First-principles data

1. lone copper adatom at an A step on Cu(111) whose edge has antimony in every second site: transition-state theory on RPBE with r²SCAN+rVV10's prefactor (remark: the same calculation in r2SCAN+rVV10 missed its lab check on barriers; the adatom is metastable, as it's lower once it enters or rearranges the surface; the added element's arrangement is assumed) step-edge diffusion hop rate per path along the lower side of the step at 25 °C 1.7e+09 s⁻¹, step-edge diffusion hop rate per path along the lower side of the step at 100 °C 7.7e+09 s⁻¹, step-edge diffusion hop rate per path along the lower side of the step at 250 °C 4.3e+10 s⁻¹, step-edge diffusion hop rate per path along the lower side of the step at 400 °C 1.1e+11 s⁻¹
2. lone iridium adatom at an A step on Ir(111) whose edge has silicon in every second site: transition-state theory on PBEsol with r²SCAN+rVV10's prefactor (remark: the same calculation in r2SCAN+rVV10 missed its lab check on barriers; the added element's arrangement is assumed) step-edge diffusion hop rate per path along the lower side of the step at 25 °C 1.6e-10 s⁻¹, step-edge diffusion hop rate per path along the lower side of the step at 100 °C 4.7e-06 s⁻¹, step-edge diffusion hop rate per path along the lower side of the step at 250 °C 0.61 s⁻¹, step-edge diffusion hop rate per path along the lower side of the step at 400 °C 410 s⁻¹
3. Rh/Ta(110), single adatom at a close-packed step: transition-state theory on RPBE with PBEsol's prefactor (remark: the same calculation in r2SCAN+rVV10 missed its lab check on barriers) step-edge diffusion hop rate per path along the lower side of the step at 25 °C 3500 s⁻¹, step-edge diffusion hop rate per path along the lower side of the step at 100 °C 200000 s⁻¹, step-edge diffusion hop rate per path along the lower side of the step at 250 °C 2.1e+07 s⁻¹, step-edge diffusion hop rate per path along the lower side of the step at 400 °C 2.7e+08 s⁻¹
4. single adatom of Ta at a step of type A (square microfacet) on Ru(0001): transition-state theory on r²SCAN+rVV10 with PBEsol's prefactor (remark: this method missed its lab check on barriers; the slab's magnetism may be an artefact) step-edge diffusion hop rate per path along the lower side of the step at 25 °C 0.00014 s⁻¹, step-edge diffusion hop rate per path along the lower side of the step at 100 °C 0.27 s⁻¹, step-edge diffusion hop rate per path along the lower side of the step at 250 °C 1500 s⁻¹, step-edge diffusion hop rate per path along the lower side of the step at 400 °C 180000 s⁻¹
5. Mg/Mo(110), single adatom at a close-packed step: transition-state theory on r²SCAN+rVV10 (remark: this method missed its lab check on barriers; the slab's magnetism may be an artefact) step-edge diffusion hop rate per path along the lower side of the step at 25 °C 1.9e+08 s⁻¹, step-edge diffusion hop rate per path along the lower side of the step at 100 °C 1.4e+09 s⁻¹, step-edge diffusion hop rate per path along the lower side of the step at 250 °C 1.3e+10 s⁻¹, step-edge diffusion hop rate per path along the lower side of the step at 400 °C 4.4e+10 s⁻¹
6. Cu/Au(111) (single adatom, B step, triangular microfacet): transition-state theory on PBEsol with r²SCAN+rVV10's prefactor (remark: the same calculation in r2SCAN+rVV10 missed its lab check on barriers) step-edge diffusion hop rate per path along the lower side of the step at 25 °C 7e+07 s⁻¹, step-edge diffusion hop rate per path along the lower side of the step at 100 °C 5.6e+08 s⁻¹, step-edge diffusion hop rate per path along the lower side of the step at 250 °C 6e+09 s⁻¹, step-edge diffusion hop rate per path along the lower side of the step at 400 °C 2.2e+10 s⁻¹
7. single adatom of Cu at a step of type A (square microfacet) on Pt(111): transition-state theory on r²SCAN+rVV10 with PBEsol's prefactor (remark: this method missed its lab check on barriers; the slab's magnetism may be an artefact) step-edge diffusion hop rate per path along the lower side of the step at 25 °C 230 s⁻¹, step-edge diffusion hop rate per path along the lower side of the step at 100 °C 29000 s⁻¹, step-edge diffusion hop rate per path along the lower side of the step at 250 °C 7.1e+06 s⁻¹, step-edge diffusion hop rate per path along the lower side of the step at 400 °C 1.5e+08 s⁻¹
8. a single Ir adatom at a B step (with a triangular microfacet) of Rh(111): transition-state theory on RPBE with PBEsol's prefactor (remark: the same calculation in r2SCAN+rVV10 missed its lab check on barriers; the adatom is metastable, as it's lower once it enters or rearranges the surface) step-edge diffusion hop rate per path along the lower side of the step at 25 °C 0.52 s⁻¹, step-edge diffusion hop rate per path along the lower side of the step at 100 °C 170 s⁻¹, step-edge diffusion hop rate per path along the lower side of the step at 250 °C 120000 s⁻¹, step-edge diffusion hop rate per path along the lower side of the step at 400 °C 4.5e+06 s⁻¹
9. Mo/W(110), single adatom at a close-packed step: transition-state theory on RPBE with r²SCAN+rVV10's prefactor (remark: the same calculation in r2SCAN+rVV10 missed its lab check on barriers) step-edge diffusion hop rate per path along the lower side of the step at 25 °C 1.1 s⁻¹, step-edge diffusion hop rate per path along the lower side of the step at 100 °C 360 s⁻¹, step-edge diffusion hop rate per path along the lower side of the step at 250 °C 260000 s⁻¹, step-edge diffusion hop rate per path along the lower side of the step at 400 °C 9.9e+06 s⁻¹
10. Al monomer at a B step, the kind with triangular microfacets, on Al(111): transition-state theory on RPBE with r²SCAN+rVV10's prefactor (remark: the same calculation in r2SCAN+rVV10 missed its lab check on barriers) step-edge diffusion hop rate per path along the lower side of the step at 25 °C 1.2e+06 s⁻¹, step-edge diffusion hop rate per path along the lower side of the step at 100 °C 2.5e+07 s⁻¹, step-edge diffusion hop rate per path along the lower side of the step at 250 °C 7.8e+08 s⁻¹, step-edge diffusion hop rate per path along the lower side of the step at 400 °C 5.2e+09 s⁻¹